Calculated properties

With HSE06, we obtain for Mn on Ga's site next to Sn on Ga's site in wurtzite GaN (space group P63mc) (charge 0, spin 5/2, about C1 symmetry, nucleus: Ga with 4 N at 1.90 to 1.96 Å, 3.17 Å from the atom with the most spin, mean of 2 alike) a nuclear quadrupole coupling constant (NQCC) of gallium-69 of -11.2 MHz, an asymmetry of the EFG tensor of 0.30, a Voronoi atomic spin population ρ of 0.009 electrons, an atomic s spin population ρs (PAW sphere) of 0.002 electrons, a local p-channel spin population (PAW-sphere projection) of 0.003 electrons and a d-projected spin magnetization within the atom's PAW sphere of 0.003 electrons.